First-principles data

crystal; symmetry; case; theory; result
Ga6AlBi7; R3m; -; GGA-PBEsol; "near-Fermi-level density of states (DOS, window half-width ≈ 0.4 eV) 0.120 states/eV per atom; shear modulus (VRH average) 19.85 GPa; Young's modulus (Voigt–Reuss–Hill average) 51.46 GPa; stiffness matrix element C11 71.97 GPa; stiffness matrix element C12 29.77 GPa; stiffness matrix element C13 24.81 GPa"
Mg3NiO4; Pm-3m, cubic; +1.5% axial strain in the [110] direction; PBEsol+DMFT; "maximum dynamically screened moment of a d shell in the paramagnetic state 1.876 Bohr magnetons; largest equal-time local magnetic moment of any d shell 1.907 Bohr magnetons"
LiNaO; F-43m, cubic; -; HSE06; cell volume per atom 11.3 Å3/atom
LaPdSiZn2; Imm2, orthorhombic; -; GGA-PBEsol; "longitudinal acoustic velocity (polycrystalline average) 4.550 km s⁻¹; aggregate shear-wave velocity V_S 2.233 km s⁻¹; elastic Debye temperature θ_D 283.3 K"
Ba2O7Sb2; Imma, orthorhombic; lattice fixed to that of Sr2Sb2O7; HSE06; lowest q = 0 optical phonon frequency ν_opt (minus sign if imaginary) 54.06 cm-1
VRu2Zn; P4/mmm; -1% uniaxial strain along [110]; HSE06; calculated band gap E_g 0.00 eV
HfSSe5Zr2; Cm, monoclinic; -; PET-OMAD-S+D3(BJ) (machine-learned potential); ΔH_f -1.38 eV/atom
Au3Zn; P4/mmm, tetragonal; -; HSE06; "near-Fermi-level density of states (DOS, window half-width ≈ 0.2 eV) 0.245 states/eV per atom; Fermi velocity averaged over the Fermi surface 11.93 10⁵ m/s"